Simulation summary

According to r2SCAN+rVV10, the reaction O-H* + SiMe2(C2H4CF3)(NMe2) → O-SiMe2(C2H4CF3)* + HNMe2 (SiMe2(C2H4CF3)(NMe2) = (dimethylamino)dimethyl(3,3,3-trifluoropropyl)silane) on a-HfO₂ slab with 6.7 surface OH per nm² (supercell area of 1.19 nm²) (remark: not checked against measurements; one patch of a glass that a learned potential made) has a reaction energy (from the separated reactants to the separated products) of -1.41 eV.